First-principles data

When the gas-phase reaction RhBr3 + H2 → RhHBr2 + HBr is calculated with ωB97M(2)//PBE0-D3(BJ) (remark: not checked against measurements; a ground state's spin is unsure), the enthalpy change of the reaction at 298 K is 23.3 kJ/mol. We ran r²SCAN on an extra C atom in amorphous Ta36Si14N50 (in one cell, at the most stable site, with nearby atoms Si 1.94, Si 1.95, Ta 2.12, Ta 2.15, Ta 2.47 Å away) (remark: a learned potential made the glass) and found that its lowest of the three normal-mode frequencies of carbon in a rigid host is 423 cm-1, its vibrational wavenumber of C in the frozen host (intermediate of three modes) is 669 cm-1 and its highest of the three local vibrational mode (LVM) frequencies of C in the frozen host is 699 cm-1. We ran PBEsol at r²SCAN's lattice on Al on Si's site next to P on Si's site in HfSiO4 in I41/amd (charge 0, Cs symmetry) and found that its average distance between the defect P atom and 4 neighboring O atoms is 1.549 angstrom. We ran ωB97M-V without VV10//ωB97X-D3(BJ) on gaseous HfCpH2 (name: (cyclopentadienyl)dihydridohafnium) (remark: not checked against measurements) and found that its isotropic static electronic polarizability is 15.3 Å³. We ran rev-vdW-DF2 on the band of the Si-B stretch of BH2 bonded to two Si (mixed with the wag of BH2 bonded to two Si; motion of the slab's own bonds; the higher in wavenumber of 2 such; one mode per cell) at the reacting site after the step BH3(g) + H* → BH2* + H2(g) (at a surface Si atom) on hydrogen-terminated Si(001) 2×1 surface (cell area 2.4 nm²) (remark: the product may have lower forms) and found that its bond length averaged over the stretching bonds is 1.938 angstrom. When the reaction MoCp2H2 → C10H11Mo* + H* (by C-H scission; MoCp2H2 = bis(cyclopentadienyl)dihydridomolybdenum) at a full inhibitor layer of aniline (bound by aniline → C6H6N* + ½ H2; 2.6 per nm²) on bare molybdenum(110) (1.54 nm² supercell, gas pressure 10 Pa) is calculated with transition-state theory on rev-vdW-DF2//r²SCAN+rVV10 (remark: not checked against measurements; an upper limit; from a constrained structure, not a true saddle; the true top may be higher; with estimated vibrations), the Arrhenius activation energy of the reaction from the adsorbed state at 250 °C is 2.06 eV, the log10(k/s⁻¹) from the adsorbed state at 250 °C is -7.9 and the log10 of the reactive sticking probability at 250 °C is -19.5. We ran r²SCAN-D4//ωB97X-D3(BJ) on the gas-phase dissociative ionization e⁻ + Mo(CO)4(PMe3) → Mo(CO)3(PMe3)⁺ + CO + 2 e⁻ (remark: not checked against measurements) and found that its thermochemical reaction threshold ΔE(0 K) is 8.92 eV. When the S-on-Ni substitutional defect at a CsCl-type NiAl Σ5 (310)[001] symmetric tilt CSL boundary (with 1.29 solute atoms per square nanometre) is calculated with r²SCAN (remark: not checked against measurements), the minimum E_seg with respect to an equivalent bulk NiAl site (negative if bound) is -1.99 eV. When a Ga atom (bonded to 5 O; 3.97 Å from the defect) at interstitial H (charge -1; as H on metal; nearest metals Ga at 1.7 Å, Ga at 1.8 Å, Ga at 2.3 Å, Ga at 2.8 Å and In at 3.3 Å) in amorphous indium-gallium oxide (1:5 In:Ga) is calculated with r²SCAN (remark: such values missed their lab check; a learned potential made the glass; usually not the lowest form at this charge), the ⁷¹Ga C_Q is -15.5 MHz and the quadrupolar asymmetry is 0.32. When (Zn, O)-codoped zb-AlN (Zn on 8.33% of cation sites, O on 8.33% of anion sites) (fully relaxed, single Al₄₄Zn₄N₄₄O₄ SQS) is calculated with PBEsol (remark: not checked against measurements), the energy relative to the wurtzite-type (B4) structure is 33.0 meV per formula unit. When aqueous Si-O scission with OH⁻ as the etching species (Si(OH)₂F-OSi(OH)₃ cluster for SiO₂) (associative attack at 1 molar etchant, with 2 more water molecules included explicitly) is calculated with ωB97M-V/C-PCM//B3LYP-D4 (remark: this method missed its lab check), the Δ‡G at 25 °C (greatest increase from the reactants or any preceding local minimum) is 44.9 kJ/mol and the log10 of the pseudo-first-order Eyring rate constant per bond in s⁻¹ at 25 °C and 1 mol/L etchant is 4.9. We ran r²SCAN ΔSCF on r²SCAN+rVV10 geometries on a Cl atom (bonded to Zr, and to Ti of the surface; Cl-Zr 2.77 Å, Cl-surface Ti 2.64 Å; one of 2 alike) of intact adsorbed ZrCl4 on bare C54-TiSi2(001) (coverage 0.64 per nm²) (remark: not checked against measurements; the thin slab distorts; the surface is metastable, as it has a lower form; partly dissociated, with a bond stretched by over 18%) and found that its ΔEB(Cl 2p3/2) relative to Zr-bonded Cl in ZrCl₄ gas with the surface's pre-adsorption work function added is -3.59 eV, its Cl 2p3/2 initial-state shift vs. Zr-bound Cl in ZrCl₄(g), adsorbate-free surface work function added is -1.21 eV and its Cl 2p3/2 final-state shift (screening part only) vs. Zr-bonded Cl in ZrCl₄(g), after adding the adsorbate-free surface work function is -2.38 eV. We ran scalar-relativistic Hartree-Fock on an isolated pair of neutral H and Te atoms (lowest electronic state found, relative to the separate atoms) (remark: not checked against measurements) and found that its two-body interaction energy at 0.05 Å separation is 9690.6 eV, its two-body interaction energy at 0.07 Å separation is 6048.2 eV, its two-body interaction energy at 0.1 Å separation is 3510.6 eV, its two-body interaction energy at 0.125 Å separation is 2428.5 eV, its two-body interaction energy at 0.15 Å separation is 1773.8 eV and its two-body interaction energy at 0.2 Å separation is 1060.4 eV. When the gas-phase dissociation AlMe2Br⁺ → AlMeBr + CH3⁺ is calculated with ωB97M-V//ωB97X-D3(BJ) (remark: not checked against measurements), the energy of dissociation at 0 K is 3.90 eV. We ran r²SCAN on a freestanding 1.84-nm-thick (010)-oriented thin film of NiSi in Pnma (11 atomic layers thick, top surface covered by an ordered hydrogen overlayer at 3.5 atoms nm⁻²) and found that its Fermi-level DOS normalized per conductor atom is 0.315 states/(eV atom). When antipolar orthorhombic (Pbca) ZrO2 with Ti on 6.25% of the cation sites (clamped to the polar phase's (001) plane at +2% biaxial strain, in its own lowest orientation, one quasi-random Zr30Ti2O64 cell) is calculated with r²SCAN (remark: not checked against measurements), the calculated VBM–CBM gap (counting any defect levels) is 3.4 eV. When an unsupported (100) nanosheet comprising 4 cationic layers of orthorhombic Pca21-ZrO₂ (polar axis ∥ c, double-sided H₂O adsorption at 2 per 26 Å² per face) is calculated with HSE06 on r²SCAN+rVV10 geometries (remark: not checked against measurements; sensitive to the arrangement of H; the k-mesh can miss a band edge), the EA (bulk band edge, mean of both faces) is 1.51 eV. We ran rev-vdW-DF2//r²SCAN+rVV10 on the etch step *HfCl3 + HCl(g) → *HfCl3-Cl + H (on 1 O) (HCl splitting its H-Cl bond) on chlorinated (1̄11) surface of monoclinic HfO₂, with 2.3 terminal and 6.9 bridging Cl per nm² (1.31 nm² surface cell) (remark: not checked against measurements; includes the strain of a crowded layer) and found that its intrinsic barrier from the adsorbed state is 1.43 eV, its transition-state energy vs. reactants at infinite separation is 1.17 eV, its reverse barrier is 0.22 eV and its overall activation energy, taken as the largest climb from any state to a later one is 1.43 eV. We ran r²SCAN+rVV10 on an orthorhombic (Pca2_1) HfO₂(001) ferroelectric capacitor with Pd(111) electrodes at zero bias (thickness 8 cation planes, fcc-Pd strained in plane to the ferroelectric, atomically sharp interfaces, monodomain, polarization with respect to the cubic fluorite phase) (remark: not checked against measurements) and found that its principal strain ε_min of the electrode constrained to the film lattice (negative if compressive) is -5.3 % and its higher principal misfit strain in the electrode fitted to the film (+ tensile, − compressive) is 5.0 %. When a surface O atom (bonded to 3 Al; 3.0 Å below the adsorbate-free surface's top heavy atom) beside reacted HI (split into I (with no bond to the surface) and H (on O)) on amorphous Al₂O₃ surface with OH at an areal density of 7.2 nm⁻² (coverage = 0.90/nm2) is calculated with HSE06 ΔSCF on r²SCAN+rVV10 geometries (remark: its lab check passed, but had no case like this; one small patch, and a learned potential made the glass; the surface is metastable, as it has a lower form; other products may be lower), the BE(O 1s) relative to E_vac of the surface prior to adsorption (single-line experimental calibration) is 535.65 eV and the oxygen 1s core-electron binding energy shift (ΔCEBE) from the same level in the substrate is -0.34 eV. When the Ta_3 cluster on a 1T-HfS₂ monolayer (unreacted adsorbed state) is calculated with rev-vdW-DF2 (remark: the same calculation in r2SCAN+rVV10 missed its lab check; a much lower form may have been missed; rests on an intact structure that is metastable against reacting with the surface), the energy of the heaped or upright form less the flat-lying form is 0.13 eV. We ran B3LYP-D4/C-PCM with no outer waters on the neutral complex [VF₅(H₂O)] in water (octahedral coordination, spin singlet) and found that its O–H bond length of the H with the most positive partial charge is 0.974 angstrom, its zero-point vibrational energy (ZPVE) is 96.6 kJ/mol and its coordination number of V is 6. We ran HSE06 on the point defect Zn_Si in beta-Si₃N₄ in P6₃/m (μ_tot(q = +1) = 1 μB, μ_tot(q = 0) = 2 μB) (remark: the spin is unsure; a lower electronic state was found; one vibration describes it poorly; such values missed their lab check) and found that its ħΩ (charge +1, +1/0 configuration coordinate) is 84 meV, its S (q = 0, from the q = +1 geometry) is 110, its ħΩ (charge 0, +1/0 configuration coordinate) is 36 meV and its PL FWHM (0 K, electron capture, initial charge +1) is 0.88 eV. We ran r²SCAN on the point defect Co_Be in wurtzite BeO in P6₃mc and found that its minimum Co–O interatomic distance in charge state +1 is 1.81 angstrom, its off-center displacement of Co (charge state +1) is 0.08 angstrom, its minimum Co–O interatomic distance in charge state 0 is 1.89 angstrom, its off-center displacement of Co (charge state 0) is 0.03 angstrom, its minimum Co–O interatomic distance in charge state -1 is 1.92 angstrom and its off-center displacement of Co (charge state -1) is 0.11 angstrom.